{"formula": "Si dangling bond back-bonded to three C atoms near the interface of SiO2 on the polar (0001) and (000-1) faces of 4H-SiC", "case": "0.8 Å into the 4H-SiC from interface 1, the Si face, (0001), of 4H-SiC against SiO2, total charge -1, reaction: Si-H + H in a bond of the channel → bare Si + H2", "xc": "HISS", "remark": "one path at one site in one model; the bonds that change differ from those named; an end point may not be fully relaxed; the path dips below its end; the same calculation in HSE06 missed its lab check", "energy of the final state relative to the neutral dangling bond alone, H2 in the gas and an electron at the conduction edge of 4H-SiC [eV]": -0.08}